DFT results

Formula	Method	Remark	Result
a-Ti0.50Si0.50/Si contact sample #4 with Si-site Sb in the film (site #1, neighbors 1 × Ti, 3 × Si)	r²SCAN	-	volume expansion caused by the dopant 8.55 Å^3; post-dopant-removal residual energy 9e-05 eV; abs(ΔV) remaining after removal of the dopant 0.034 Å^3
O2 on the Mo(110) surface with 3/4 monolayer of preadsorbed oxygen	BEEF-vdW (VASP)	-	ΔE‡(O2 dissociation) 0.00 eV; O2 dissociative chemisorption energy -6.03 eV; surface work function (WF) before interaction with the incident O2 6.41 eV
oxygen on Pd(111) at -1% strain	the mean of r2SCAN and BEEF-vdW	-	adsorption energy of oxygen at a coverage of 1/4 ML -1.34 eV; energy to exchange the top two layers with adsorbed oxygen 0.00 eV atom⁻¹
B for Ge in plane 1 (site 5, with 4 Ti and 2 Ge as neighbours) at a contact of amorphous Ti0.50(Si,Ge)0.50 on Si0.5Ge0.5, wide sample 9	r2SCAN (our DFT code, unrelaxed)	-	segregation energy with respect to a bulk site -0.08 eV; shift in the Schottky barrier for electrons 0.06 eV
a Σ3(112) grain boundary in W with N in hole 1	r2SCAN (our DFT code, on a learned potential's structure, grain ang: 20, mesh ang: 48, relaxed ang: 12)	-	mean segregation energy ΔE_seg per point defect -1.83 eV; interfacial energy of the grain boundary -1.54 J m-2
O adsorbed on monolayer Cu on Ru(0001) under +3% strain	BEEF-vdW (VASP)	-	adsorption energy of oxygen at a coverage of 1/4 ML -1.75 eV; differential O chemisorption energy (1/4 → 1/2 ML) -0.74 eV; differential O adsorption energy from 1/2 to 1 ML 0.47 eV
Se migration along Si⁴⁺-O-Si⁴⁺ in amorphous SiO2 (model B, across site 16, Si-O-Si angle 130°) under -2.1% strain	HSE06 (VASP, on relaxed structures, arrangements: 3, test path: True)	-	migration energy 0.99 eV
antimony replacing silicon at site 1 (surrounded by 2 Ge and 2 Si) in atomic layer 3 of sample 1 of an amorphous Ti0.50(Si,Ge)0.50 contact on Si0.5Ge0.5	r²SCAN	-	volume expansion caused by the dopant 8.39 Å^3; post-dopant-removal residual energy 0.0013 eV; abs(ΔV) remaining after removal of the dopant 0.14 Å^3
a Σ9(221) grain boundary in Rh with O in hole 1	r²SCAN	-	mean segregation energy ΔE_seg per point defect -1.08 eV; excess volume 0.466 Å
Σ11(113) CSL boundary in Mo decorated with C in interstice 1 and missing the Mo atom with the most free volume	PET-MAD (a learned potential)	-	mean segregation energy ΔE_seg per point defect -0.94 eV; excess volume 0.743 Å
gallium replacing silicon at site 2 (surrounded by 2 Ge and 2 Si) in atomic layer 2 of sample 3 of an amorphous Ti0.50(Si,Ge)0.50 contact on Si0.5Ge0.5	HSE06 with spin–orbit coupling	-	segregation energy with respect to a bulk site -0.68 eV; shift in the Schottky barrier for electrons 0.170 eV
arsenic jump along Si(1+)-Si(1+)-O in model A of the SiO2/Si(110) interface (entry 29: Si-Si distance 2.38 Å, Si-O-Si angle 143°) with an applied strain of -1.2%	r2SCAN (VASP, relaxed, arrangements: 3)	-	ΔE of the hop 0.800 eV
C in a void of the film (site 3, with 1 Ti and 3 Si as neighbours) at a contact of amorphous Ti0.50Si0.50 on Si, sample 1	r2SCAN (our DFT code, unrelaxed, k points: 2)	-	segregation energy with respect to a bulk site -0.23 eV; shift in the Schottky barrier for electrons 0.057 eV
Si hopping along Si³⁺-O-Si⁴⁺ at a Si(001)/SiO2 interface, model A (across 1: Si-O-Si 118°)	HSE06	-	migration energy 0.71 eV
silicon contacted by amorphous Ti0.50Si0.50 (wide sample 7) with Se in place of Si at site 1 of plane 3 (4 neighboring Si atoms)	HSE06 with spin–orbit coupling	the film changed	segregation energy with respect to a bulk site -1.78 eV; shift in the Schottky barrier for electrons -0.187 eV
Se for Si in plane 1 (site 1, with 2 Ge and 2 Si as neighbours) at a contact of amorphous Ti0.50(Si,Ge)0.50 on Si0.5Ge0.5, wide sample 1	HSE06 with spin–orbit coupling	-	segregation energy with respect to a bulk site -2.16 eV; shift in the Schottky barrier for electrons -0.112 eV
(20-21) GB in Ru with C inserted in interstice 3	r2SCAN (CP2K, on a learned potential's structure, mesh ang: 28, transmission mesh ang: 130)	-	area-specific resistance 0.52 fΩ m²
-2.5%-strained rhodium (111) surface with adsorbed O atoms	the mean of r2SCAN and BEEF-vdW	-	adsorption energy of oxygen at a coverage of 1/4 ML -1.89 eV; differential O chemisorption energy (1/4 → 1/2 ML) -1.42 eV; differential O adsorption energy from 1/2 to 1 ML -0.18 eV; change in work function at a coverage of 1/4 monolayer 0.71 eV; ω⊥ of adsorbed O at θ = 1/4 ML 504 cm-1; energy to exchange the top two layers with adsorbed oxygen 0.00 eV atom⁻¹
oxygen on a monolayer of Tc on Ru(0001) at +2% strain	the mean of r2SCAN and BEEF-vdW	-	adsorption energy of oxygen at a coverage of 1/4 ML -3.80 eV; differential O chemisorption energy (1/4 → 1/2 ML) -3.43 eV; differential O adsorption energy from 1/2 to 1 ML -3.01 eV; change in work function at a coverage of 1/4 monolayer 0.19 eV; ω⊥ of adsorbed O at θ = 1/4 ML 495 cm-1; energy to exchange the top two layers with adsorbed oxygen 0.23 eV atom⁻¹
O-covered Pd monolayer on Pd/Pt(111)	r2SCAN (VASP, free layers: 2, k points: 16, layers: 4)	-	adsorption energy of oxygen at a coverage of 1/4 ML -1.44 eV
-2.4%-strained Si(111)/SiO2 interface model A with K migrating across site 8 on the Si³⁺–O–Si⁴⁺ path (θ(Si–O–Si) = 133°)	r2SCAN (CP2K, relaxed, cutoff ry: 1400, force limit: 0.02)	-	migration energy 0.0900 eV
Σ13(510) GB in molybdenum with a substitutional oxygen solute at the expanded site	r2SCAN (VASP, on a learned potential's structure, cutoff ev: 450, mesh ang: 32, semicore: True)	-	mean segregation energy ΔE_seg per point defect -0.71 eV
phosphorus diffusion via O–Si⁴⁺–O around site 28 in the +3.7%-strained SiO2/Si(111) interface model E with net charge +1 (∠Si–O–Si = 149° and 148°)	HSE06 (CP2K, on a learned potential's structure)	-	formation energy referenced to the atom in crystalline Si and the host in the same charge state 4.07 eV
(11-23) GB in ruthenium missing its loosely packed atom	LDA (CP2K, on a learned potential's structure, grid ry: 600, mesh ang: 28, transmission mesh ang: 130)	-	area-specific resistance 0.749 fΩ m²
C for Si in plane 3 (site 2, with 2 Ge and 2 Si as neighbours) at a contact of amorphous Ti0.62(Si,Ge)0.38 on Si0.5Ge0.5, sample 1	r2SCAN (our DFT code, on VASP's structure, k points: 4)	-	segregation energy with respect to a bulk site -0.31 eV; shift in the Schottky barrier for electrons 0.065 eV
O/Pd(1 ML)/Ru(0001) (30 L O2 dosed at 200 K)	BEEF-vdW (VASP)	-	differential O adsorption energy at the final coverage -0.62 eV; average O adsorption energy -0.61 eV
Al for Ge in plane 3 (site 4, with 1 Ti, 1 Ge and 3 Si as neighbours) at a contact of amorphous Ti0.33(Si,Ge)0.67 on Si0.5Ge0.5, sample 4	HSE06 (our DFT code, unrelaxed)	-	segregation energy with respect to a bulk site -0.72 eV; shift in the Schottky barrier for electrons 0.650 eV
Sn_Ge substitutional defect with 3 Ti, 1 Ge and 2 Si nearest neighbors at site 3 in plane 1 of Si0.5Ge0.5/a-Ti0.62(Si,Ge)0.38 interface sample 3	HSE06 with spin–orbit coupling	-	segregation energy with respect to a bulk site 0.02 eV; shift in the Schottky barrier for electrons -0.007 eV
SiO leaving (H3C)3Si-OSiF	CCSD(T) at the basis limit	-	energy of reaction (ΔrE) 1.752 eV
O–Si⁴⁺–O hop of Ge around site 79 (∠Si–O–Si = 137° and 138°) in model A of a-SiO2	HSE06 (VASP, on relaxed structures, arrangements: 3, force limit: 0.02, test path: True)	-	migration energy 1.49 eV
insertion reaction of SiCl2 with the H3Si–NH2 σ bond	MP2 (Psi4, basis: jun-cc-pV(Q+d)Z)	-	energy of the insertion transition state relative to the free reactants -1.76 kJ mol⁻¹
a Σ11(332) grain boundary in Mo with O for its roomy atom and S for its tight atom	r2SCAN (VASP, on a learned potential's structure, cutoff ev: 450, mesh ang: 32, semicore: True)	-	mean segregation energy ΔE_seg per point defect -1.66 eV